Relaxed structures from a DFT study of these cases:
- the H-N pair (interstitial H and interstitial N) in Ru (P63/mmc); 96-site supercell
- interstitial H in Ru (P63/mmc); 96-site supercell
- interstitial N in Ru (P63/mmc); 96-site supercell

They can include metastable forms, forms that only their symmetry keeps from distorting, and reference structures, such as a clean host or a free molecule. Many lattices were held, and may come from another functional. Learned potentials proposed many of the starting structures, and made any amorphous part.

A supercell with interstitial H and interstitial N (1 H, 1 N and 96 Ru atoms), relaxed in r2SCAN:
98
Lattice="10.8325 0 0 -5.4162 9.3812 0 0 0 12.8055" pbc="T T T"
Ru 5.309 1.502 1.08
Ru 8.232 1.502 1.08
Ru -0.008 1.559 1.067
Ru 2.716 1.559 1.067
Ru -1.312 3.933 1.089
Ru 1.354 3.903 1.068
Ru 4.02 3.933 1.089
Ru 6.77 4.033 1.08
Ru -2.716 6.249 1.067
Ru 5.424 6.249 1.067
Ru -0.005 6.257 1.068
Ru 2.713 6.257 1.068
Ru -4.062 8.599 1.07
Ru -1.354 8.609 1.067
Ru 1.354 8.551 1.089
Ru 4.062 8.609 1.067
H 6.77 2.345 2.354
Ru 6.77 0.735 3.235
Ru 1.354 0.784 3.202
Ru 4.045 0.772 3.222
Ru 9.496 0.772 3.222
Ru 0.004 3.13 3.209
Ru 2.704 3.13 3.209
Ru 5.375 3.151 3.235
Ru 8.165 3.151 3.235
Ru -1.35 5.474 3.209
Ru 1.354 5.472 3.196
Ru 4.058 5.474 3.209
Ru 6.77 5.492 3.222
Ru -2.706 7.817 3.202
Ru 0 7.813 3.209
Ru 2.708 7.813 3.209
Ru 5.414 7.817 3.202
Ru 0.004 1.562 5.339
Ru 2.704 1.562 5.339
Ru 5.41 1.56 5.342
Ru 8.13 1.56 5.342
Ru -1.346 3.913 5.348
Ru 1.354 3.911 5.336
Ru 4.054 3.913 5.348
Ru 6.77 3.916 5.342
Ru -2.708 6.258 5.339
Ru 0.002 6.253 5.336
Ru 2.706 6.253 5.336
Ru 5.416 6.258 5.339
Ru -4.062 8.599 5.333
Ru -1.358 8.597 5.339
Ru 1.354 8.59 5.348
Ru 4.066 8.597 5.339
Ru 1.354 0.778 7.47
Ru 4.058 0.78 7.47
Ru 6.77 0.779 7.47
Ru 9.482 0.78 7.47
Ru 0.005 3.127 7.466
Ru 2.703 3.127 7.466
Ru 5.414 3.128 7.47
Ru 8.127 3.128 7.47
Ru -1.351 5.477 7.466
Ru 1.354 5.472 7.472
Ru 4.06 5.477 7.466
Ru 6.77 5.477 7.47
Ru -2.711 7.819 7.47
Ru -0.003 7.813 7.466
Ru 2.711 7.813 7.466
Ru 5.419 7.819 7.47
Ru 0.005 1.562 9.597
Ru 2.703 1.562 9.597
Ru 5.411 1.561 9.587
Ru 8.129 1.561 9.587
Ru -1.342 3.916 9.577
Ru 1.354 3.908 9.601
Ru 4.05 3.916 9.577
Ru 6.77 3.914 9.587
Ru -2.707 6.26 9.597
Ru -0.001 6.255 9.601
Ru 2.709 6.255 9.601
Ru 5.415 6.26 9.597
Ru -4.062 8.599 9.61
Ru -1.358 8.596 9.597
Ru 1.354 8.585 9.577
Ru 4.066 8.596 9.597
Ru 6.77 0.649 11.702
Ru 1.354 0.787 11.739
Ru 4.024 0.76 11.714
Ru 9.517 0.76 11.714
Ru -0.007 3.133 11.736
Ru 2.715 3.133 11.736
Ru 5.301 3.194 11.702
Ru 8.24 3.194 11.702
Ru -1.353 5.463 11.736
Ru 1.354 5.472 11.736
Ru 4.061 5.463 11.736
Ru 6.77 5.517 11.714
Ru -2.703 7.815 11.739
Ru 0.009 7.821 11.736
Ru 2.7 7.821 11.736
Ru 5.411 7.815 11.739
N 6.77 2.345 12.736

A supercell with interstitial H and interstitial N (1 H, 1 N and 96 Ru atoms), relaxed in r2SCAN:
98
Lattice="10.8325 0 0 -5.4162 9.3812 0 0 0 12.8055" pbc="T T T"
Ru 2.673 1.584 1.039
Ru 8.185 1.567 1.022
Ru 5.382 1.663 1.007
Ru 6.758 3.933 1.038
Ru -0.001 6.214 1.042
Ru -1.456 8.544 1.031
Ru 1.454 8.535 1.031
Ru -0.002 1.556 1.068
Ru -1.352 3.916 1.065
Ru 1.358 3.91 1.068
Ru 4.063 3.906 1.06
Ru -2.708 6.266 1.065
Ru 2.708 6.265 1.067
Ru 5.416 6.254 1.062
Ru -4.052 8.595 1.065
Ru 4.05 8.596 1.066
H 6.784 2.369 2.134
N -0.006 9.371 2.134
Ru 1.364 0.787 3.202
Ru 3.956 0.836 3.238
Ru 9.476 0.781 3.208
Ru 0 3.127 3.206
Ru 2.711 3.115 3.203
Ru 8.152 3.128 3.23
Ru 5.389 3.181 3.246
Ru -1.344 5.478 3.203
Ru 1.345 5.479 3.203
Ru 4.057 5.467 3.201
Ru 6.775 5.478 3.204
Ru 0.003 7.702 3.238
Ru -2.743 7.796 3.227
Ru 2.743 7.797 3.23
Ru 5.416 7.822 3.2
Ru 6.873 0.802 3.261
Ru 0.002 1.561 5.34
Ru -1.351 3.912 5.345
Ru 1.356 3.909 5.338
Ru 4.058 3.914 5.349
Ru 6.773 3.918 5.347
Ru 2.713 6.25 5.344
Ru -2.711 6.251 5.344
Ru 5.416 6.255 5.33
Ru -4.067 8.598 5.343
Ru 4.069 8.597 5.345
Ru 2.697 1.569 5.362
Ru 5.413 1.566 5.358
Ru 8.142 1.568 5.371
Ru 0 6.242 5.364
Ru -1.359 8.596 5.352
Ru 1.361 8.593 5.361
Ru 1.351 0.782 7.474
Ru 4.06 0.782 7.471
Ru 6.772 0.782 7.473
Ru 9.484 0.782 7.475
Ru 0.001 3.127 7.468
Ru 2.705 3.13 7.473
Ru 5.416 3.132 7.472
Ru 8.128 3.131 7.476
Ru -1.355 5.47 7.474
Ru 1.356 5.469 7.473
Ru 4.065 5.475 7.47
Ru 6.768 5.475 7.469
Ru -2.711 7.816 7.471
Ru 0 7.816 7.472
Ru 2.713 7.815 7.473
Ru 5.417 7.815 7.471
Ru 0.001 1.567 9.604
Ru 2.703 1.566 9.601
Ru 5.415 1.565 9.601
Ru 8.129 1.565 9.602
Ru -1.35 3.908 9.605
Ru 1.351 3.908 9.603
Ru 4.059 3.914 9.599
Ru 6.772 3.914 9.598
Ru -2.71 6.252 9.6
Ru 0 6.251 9.603
Ru 2.71 6.251 9.6
Ru 5.416 6.255 9.606
Ru -4.066 8.599 9.601
Ru -1.355 8.599 9.602
Ru 1.355 8.598 9.603
Ru 4.066 8.598 9.601
Ru 1.348 0.783 11.73
Ru 4.053 0.784 11.713
Ru 6.774 0.78 11.716
Ru 9.485 0.781 11.725
Ru 0.001 3.128 11.744
Ru 2.702 3.132 11.729
Ru 5.412 3.144 11.703
Ru 8.132 3.134 11.727
Ru -1.355 5.468 11.73
Ru 1.355 5.467 11.732
Ru 4.059 5.473 11.734
Ru 6.772 5.476 11.729
Ru -2.719 7.812 11.71
Ru -0.001 7.812 11.722
Ru 2.718 7.811 11.712
Ru 5.415 7.82 11.736

A supercell with interstitial H and interstitial N (1 H, 1 N and 96 Ru atoms), relaxed in r2SCAN:
98
Lattice="10.8325 0 0 -5.4162 9.3812 0 0 0 12.8055" pbc="T T T"
Ru 5.386 1.549 1.029
Ru 2.698 1.569 1.041
Ru 8.163 1.554 1.021
Ru 6.773 3.95 1.037
Ru -0.003 6.243 1.041
Ru 1.359 8.588 1.045
Ru -0.001 1.561 1.065
Ru -1.349 3.914 1.061
Ru 1.355 3.91 1.066
Ru 4.052 3.919 1.055
Ru -2.714 6.25 1.059
Ru 2.712 6.251 1.06
Ru 5.416 6.255 1.073
Ru -4.068 8.599 1.059
Ru -1.36 8.599 1.051
Ru 4.068 8.6 1.059
H 6.761 2.368 2.088
Ru 1.365 0.788 3.199
Ru 3.957 0.833 3.174
Ru 6.874 0.803 3.188
Ru 9.477 0.782 3.206
Ru -0.001 3.128 3.198
Ru 2.711 3.117 3.201
Ru 8.149 3.127 3.223
Ru 5.387 3.186 3.196
Ru -1.345 5.479 3.2
Ru 1.345 5.481 3.201
Ru 4.056 5.469 3.203
Ru 6.775 5.479 3.207
Ru 0.003 7.708 3.167
Ru -2.742 7.797 3.174
Ru 2.742 7.798 3.175
Ru 5.416 7.823 3.202
N 5.409 0 4.292
Ru 0.003 1.557 5.336
Ru -1.356 3.913 5.339
Ru 1.359 3.911 5.335
Ru 4.069 3.904 5.343
Ru 6.761 3.906 5.342
Ru -2.707 6.266 5.338
Ru 2.708 6.266 5.338
Ru 5.416 6.256 5.34
Ru -4.052 8.594 5.336
Ru 4.053 8.594 5.338
Ru 2.673 1.583 5.363
Ru 8.166 1.582 5.367
Ru 5.417 1.684 5.376
Ru 0 6.214 5.361
Ru -1.461 8.535 5.374
Ru 1.458 8.536 5.375
Ru 1.35 0.782 7.478
Ru 4.057 0.783 7.487
Ru 6.776 0.783 7.487
Ru 9.486 0.782 7.478
Ru 0.001 3.127 7.463
Ru 2.704 3.131 7.478
Ru 5.416 3.14 7.497
Ru 8.13 3.131 7.478
Ru -1.355 5.467 7.478
Ru 1.356 5.467 7.477
Ru 4.06 5.472 7.473
Ru 6.772 5.471 7.472
Ru -2.72 7.81 7.497
Ru 0 7.811 7.487
Ru 2.719 7.81 7.497
Ru 5.417 7.819 7.472
Ru 0.001 1.567 9.604
Ru 2.704 1.565 9.605
Ru 5.415 1.564 9.604
Ru 8.129 1.564 9.604
Ru -1.351 3.907 9.604
Ru 1.351 3.907 9.604
Ru 4.059 3.913 9.608
Ru 6.771 3.913 9.607
Ru -2.711 6.251 9.607
Ru 0 6.25 9.604
Ru 2.71 6.251 9.608
Ru 5.416 6.255 9.601
Ru -4.066 8.599 9.609
Ru -1.356 8.598 9.604
Ru 1.355 8.597 9.605
Ru 4.067 8.598 9.607
Ru 1.35 0.784 11.735
Ru 4.056 0.781 11.731
Ru 6.771 0.777 11.73
Ru 9.485 0.781 11.728
Ru 0 3.128 11.74
Ru 2.703 3.131 11.734
Ru 5.411 3.133 11.731
Ru 8.13 3.132 11.729
Ru -1.356 5.469 11.734
Ru 1.354 5.469 11.736
Ru 4.063 5.475 11.737
Ru 6.766 5.479 11.731
Ru -2.711 7.816 11.737
Ru -0.001 7.815 11.736
Ru 2.711 7.815 11.735
Ru 5.415 7.815 11.738

A supercell with interstitial H and interstitial N (1 H, 1 N and 96 Ru atoms), relaxed in r2SCAN:
98
Lattice="10.8325 0 0 -5.4162 9.3812 0 0 0 12.8055" pbc="T T T"
Ru 5.381 1.543 1.059
Ru 8.159 1.543 1.059
Ru 0.005 1.561 1.074
Ru 2.704 1.561 1.074
Ru -1.336 3.92 1.088
Ru 1.354 3.906 1.071
Ru 4.044 3.92 1.088
Ru 6.77 3.949 1.059
Ru -2.708 6.259 1.074
Ru -0.003 6.256 1.071
Ru 2.711 6.256 1.071
Ru 5.416 6.259 1.074
Ru -4.062 8.599 1.059
Ru -1.358 8.597 1.074
Ru 1.354 8.578 1.088
Ru 4.066 8.597 1.074
H 6.77 2.345 2.12
Ru 6.77 0.748 3.224
Ru 1.354 0.779 3.2
Ru 4.052 0.776 3.206
Ru 9.489 0.776 3.206
Ru 0.003 3.129 3.206
Ru 2.706 3.129 3.206
Ru 5.387 3.144 3.224
Ru 8.153 3.144 3.224
Ru -1.351 5.474 3.206
Ru 1.354 5.472 3.201
Ru 4.06 5.474 3.206
Ru 6.77 5.484 3.206
Ru -2.71 7.819 3.2
Ru 0 7.815 3.206
Ru 2.708 7.815 3.206
Ru 5.418 7.819 3.2
Ru 0.005 1.562 5.333
Ru 2.703 1.562 5.333
Ru 5.41 1.56 5.34
Ru 8.13 1.56 5.34
Ru -1.348 3.912 5.34
Ru 1.354 3.911 5.336
Ru 4.056 3.912 5.34
Ru 6.77 3.916 5.34
Ru -2.707 6.259 5.333
Ru 0.002 6.253 5.336
Ru 2.706 6.253 5.336
Ru 5.415 6.259 5.333
Ru -4.062 8.599 5.337
Ru -1.358 8.596 5.333
Ru 1.354 8.592 5.34
Ru 4.066 8.596 5.333
Ru 4.051 0.775 7.445
Ru 9.489 0.775 7.445
Ru 6.77 5.485 7.445
Ru 1.354 0.784 7.468
Ru 6.77 0.775 7.455
Ru 0.006 3.129 7.463
Ru 2.702 3.129 7.463
Ru 5.411 3.13 7.455
Ru 8.13 3.13 7.455
Ru -1.35 5.476 7.463
Ru 1.354 5.472 7.476
Ru 4.058 5.476 7.463
Ru -2.706 7.817 7.468
Ru -0.001 7.812 7.463
Ru 2.71 7.812 7.463
Ru 5.415 7.817 7.468
Ru 5.314 1.504 9.57
Ru 8.227 1.504 9.57
Ru -0.01 1.559 9.602
Ru 2.718 1.559 9.602
Ru -1.317 3.93 9.578
Ru 1.354 3.904 9.606
Ru 4.025 3.93 9.578
Ru 6.77 4.027 9.57
Ru -2.717 6.248 9.602
Ru 5.425 6.248 9.602
Ru -0.004 6.257 9.606
Ru 2.712 6.257 9.606
Ru -4.062 8.599 9.6
Ru -1.353 8.61 9.602
Ru 1.354 8.557 9.578
Ru 4.061 8.61 9.602
N 6.77 2.345 10.668
Ru 1.354 0.787 11.736
Ru -0.008 3.132 11.739
Ru 2.717 3.132 11.739
Ru -1.354 5.462 11.739
Ru 1.354 5.472 11.745
Ru 4.062 5.462 11.739
Ru -2.703 7.815 11.736
Ru 0.009 7.822 11.739
Ru 2.699 7.822 11.739
Ru 5.411 7.815 11.736
Ru 6.77 0.661 11.767
Ru 4.023 0.759 11.758
Ru 9.518 0.759 11.758
Ru 5.312 3.188 11.767
Ru 8.229 3.188 11.767
Ru 6.77 5.518 11.758

A supercell with interstitial H and interstitial N (1 H, 1 N and 96 Ru atoms), relaxed in r2SCAN:
98
Lattice="10.8325 0 0 -5.4162 9.3812 0 0 0 12.8055" pbc="T T T"
Ru 5.382 1.547 1.052
Ru 8.149 1.545 1.061
Ru 0.003 1.56 1.083
Ru 2.714 1.562 1.074
Ru -1.346 3.92 1.078
Ru 1.364 3.914 1.094
Ru 4.054 3.912 1.065
Ru 6.758 3.95 1.071
Ru -2.71 6.259 1.074
Ru 0 6.26 1.076
Ru 2.707 6.256 1.07
Ru 5.419 6.256 1.069
Ru -4.058 8.596 1.074
Ru -1.354 8.601 1.059
Ru 1.351 8.587 1.07
Ru 4.062 8.59 1.092
H 6.771 2.341 2.132
Ru 6.767 0.746 3.225
Ru 1.356 0.781 3.201
Ru 4.054 0.774 3.206
Ru 9.486 0.775 3.207
Ru -0.001 3.128 3.203
Ru 2.712 3.128 3.206
Ru 5.384 3.144 3.226
Ru 8.152 3.144 3.224
Ru -1.355 5.474 3.203
Ru 1.356 5.475 3.206
Ru 4.061 5.47 3.2
Ru 6.767 5.484 3.21
Ru -2.705 7.819 3.2
Ru -0.002 7.819 3.202
Ru 2.705 7.814 3.206
Ru 5.416 7.813 3.204
Ru 0.002 1.561 5.336
Ru 2.71 1.562 5.333
Ru 5.408 1.56 5.337
Ru 8.127 1.56 5.34
Ru -1.351 3.912 5.341
Ru 1.356 3.909 5.335
Ru 4.058 3.913 5.341
Ru 6.767 3.915 5.34
Ru -2.71 6.259 5.333
Ru 0 6.257 5.332
Ru 2.711 6.252 5.336
Ru 5.413 6.253 5.337
Ru -4.06 8.596 5.331
Ru -1.356 8.598 5.339
Ru 1.351 8.591 5.338
Ru 4.063 8.595 5.336
Ru 1.365 0.775 7.445
Ru 6.76 0.774 7.446
Ru -1.354 5.485 7.445
Ru 4.061 0.783 7.468
Ru 9.479 0.775 7.454
Ru 0.005 3.13 7.455
Ru 2.713 3.128 7.463
Ru 5.41 3.129 7.463
Ru 8.12 3.13 7.455
Ru 1.358 5.476 7.462
Ru 4.062 5.473 7.477
Ru 6.767 5.477 7.462
Ru -2.71 7.817 7.468
Ru 0.002 7.816 7.468
Ru 2.707 7.811 7.463
Ru 5.418 7.812 7.463
Ru 0.103 1.505 9.569
Ru 8.024 1.505 9.57
Ru 2.697 1.56 9.602
Ru 5.427 1.559 9.602
Ru 1.389 3.93 9.578
Ru 4.062 3.904 9.606
Ru 6.734 3.932 9.576
Ru -1.352 4.027 9.569
Ru -2.698 6.249 9.602
Ru -0.009 6.248 9.602
Ru 2.704 6.257 9.606
Ru 5.422 6.258 9.605
Ru -4.062 8.611 9.603
Ru -1.354 8.6 9.6
Ru 1.356 8.611 9.603
Ru 4.064 8.558 9.577
N -1.353 2.345 10.669
Ru 4.059 0.786 11.731
Ru 2.696 3.133 11.739
Ru 5.424 3.135 11.734
Ru 1.353 5.461 11.741
Ru 4.062 5.474 11.741
Ru 6.772 5.465 11.734
Ru -2.712 7.815 11.737
Ru 0.006 7.814 11.736
Ru 2.719 7.824 11.739
Ru 5.408 7.824 11.74
Ru 9.485 0.662 11.766
Ru 1.39 0.762 11.765
Ru 6.735 0.756 11.759
Ru 0.102 3.185 11.772
Ru 8.027 3.192 11.763
Ru -1.352 5.515 11.764

A supercell with interstitial H and interstitial N (1 H, 1 N and 96 Ru atoms), relaxed in r2SCAN:
98
Lattice="10.8325 0 0 -5.4162 9.3812 0 0 0 12.8055" pbc="T T T"
Ru 5.399 1.536 1.041
Ru 8.142 1.536 1.041
Ru 1.354 3.867 1.041
Ru 6.77 3.943 1.041
Ru -0.1 6.201 1.033
Ru 2.809 6.201 1.033
Ru -1.39 8.621 1.04
Ru 4.098 8.621 1.04
Ru 1.354 8.701 1.024
Ru -0.005 1.565 1.067
Ru 2.714 1.565 1.067
Ru -1.345 3.924 1.062
Ru 4.053 3.924 1.062
Ru -2.699 6.248 1.065
Ru 5.407 6.248 1.065
Ru -4.062 8.593 1.068
H 6.77 2.369 2.123
N 1.354 7.031 2.148
Ru 1.354 0.782 3.205
Ru 4.056 0.765 3.208
Ru 9.485 0.765 3.208
Ru 0.009 3.135 3.203
Ru 2.7 3.135 3.203
Ru 5.382 3.136 3.224
Ru 8.158 3.136 3.224
Ru 1.354 5.351 3.236
Ru -1.389 5.451 3.228
Ru 4.097 5.451 3.228
Ru 6.77 5.486 3.205
Ru -2.697 7.82 3.202
Ru 5.405 7.82 3.202
Ru -0.102 7.879 3.238
Ru 2.81 7.879 3.238
Ru 6.77 0.79 3.252
Ru 0 1.564 5.339
Ru 2.709 1.564 5.339
Ru 5.41 1.565 5.35
Ru 8.13 1.565 5.35
Ru -1.354 3.907 5.349
Ru 4.062 3.907 5.349
Ru 6.77 3.913 5.335
Ru -2.713 6.254 5.344
Ru 5.421 6.254 5.344
Ru -4.062 8.597 5.337
Ru 1.354 3.896 5.362
Ru -0.005 6.252 5.352
Ru 2.713 6.252 5.352
Ru -1.367 8.605 5.362
Ru 1.354 8.601 5.358
Ru 4.075 8.605 5.362
Ru 1.354 0.782 7.468
Ru 4.059 0.785 7.474
Ru 6.77 0.785 7.472
Ru 9.482 0.785 7.474
Ru -0.001 3.124 7.474
Ru 2.709 3.124 7.474
Ru 5.418 3.13 7.471
Ru 8.123 3.13 7.471
Ru -1.357 5.471 7.471
Ru 1.354 5.471 7.47
Ru 4.065 5.471 7.471
Ru 6.77 5.47 7.47
Ru -2.712 7.819 7.475
Ru -0.002 7.819 7.471
Ru 2.71 7.819 7.471
Ru 5.421 7.819 7.475
Ru 0.004 1.563 9.604
Ru 2.705 1.563 9.604
Ru 5.414 1.567 9.6
Ru 8.127 1.567 9.6
Ru -1.356 3.907 9.601
Ru 1.354 3.907 9.602
Ru 4.064 3.907 9.601
Ru 6.77 3.911 9.607
Ru -2.712 6.255 9.601
Ru -0.001 6.254 9.602
Ru 2.709 6.254 9.602
Ru 5.42 6.255 9.601
Ru -4.062 8.603 9.605
Ru -1.358 8.602 9.602
Ru 1.354 8.601 9.602
Ru 4.066 8.602 9.602
Ru 1.354 0.783 11.744
Ru 4.055 0.784 11.726
Ru 6.77 0.79 11.705
Ru 9.486 0.784 11.726
Ru 0 3.123 11.73
Ru 2.708 3.123 11.73
Ru 5.41 3.129 11.731
Ru 8.131 3.129 11.731
Ru -1.363 5.467 11.712
Ru 1.354 5.468 11.723
Ru 4.072 5.467 11.712
Ru 6.77 5.479 11.73
Ru -2.713 7.819 11.731
Ru -0.006 7.82 11.72
Ru 2.714 7.82 11.72
Ru 5.421 7.819 11.731
